At the r²SCAN level, Rb2TeCl4I2 (I4/m) (remark: without LO-TO splitting) shows a top zone-centre optical mode of 260 cm^-1.

At the SCAN+rVV10 level, Ge<sub>3</sub>S<sub>5</sub>Se (#8) (+3% biaxial strain in the (001) plane, other dimensions held) shows a calculated VBM–CBM gap of 0.5 eV.

At the r²SCAN level, Na2BeS2 (Ibam) shows a calculated VBM–CBM gap of 4.3 eV.

According to MACE-MPA-0 (machine-learned potential), MgLaNiSi2 (I-4m2) has a lowest q = 0 optical phonon frequency ν<sub>opt</sub> (minus sign if imaginary) of 105.8 cm^-1.

At the GGA-PBEsol level, CdHg<sub>2</sub>Zn<sub>2</sub>O<sub>5</sub> (#160) (remark: without LO-TO splitting) shows a top zone-centre optical mode of 560 cm^-1.

At the optB88-vdW level, YAu<sub>2</sub>Ge<sub>2</sub> (#139) shows a lowest q = 0 optical phonon frequency ν<sub>opt</sub> (minus sign if imaginary) of -37.37 cm^-1.

At the r²SCAN level, In<sub>6</sub>PSb<sub>5</sub> (#21) shows a lattice parameter a of 6.447 angstrom, a b-axis lattice constant of 19.31 angstrom, a lattice parameter c of 6.448 angstrom, a ρ of 5.497 g/cc, a mean nearest-neighbor separation of 2.735 angstrom and a min. In–1NN distance of 2.613 angstrom.

According to MACE-MPA-0 (machine-learned potential), Y2InN (C2/m) has a cell volume per atom of 21 Å3/atom.

According to DFT-LDA, CuIr<sub>2</sub> (#164) has an electronic density of states near the Fermi level (within about 0.2 eV) of 0.717 states/eV per atom, a mean Fermi speed of 5.719 10⁵ m/s, a direction-averaged Drude plasma frequency of 7.520 eV, a bare in-plane plasma frequency ω<sub>p</sub>,ab of 7.696 eV, a c-axis unscreened plasma energy of 7.157 eV and a mean ρ<sub>0</sub> × λ over crystal directions of 5.910 10⁻¹⁶ Ω m².

At the SevenNet-l3i5 (machine-learned potential) level, Ti<sub>6</sub>Zn<sub>2</sub>Al<sub>3</sub>In (#107) shows a polycrystalline shear wave velocity of 2.852 km s⁻¹ and a Debye temperature Θ<sub>D</sub> from the average sound velocity of 376.2 K.

According to DFT-LDA, In<sub>4</sub>Sn<sub>4</sub>BiSb<sub>3</sub> (#215) has a cell volume per atom of 31 Å3/atom.

At the r²SCAN level, Y<sub>3</sub>Ag<sub>3</sub>ZrTe<sub>8</sub> (#166) shows a directionally averaged hole effective mass (harmonic mean) of 0.256 m_e.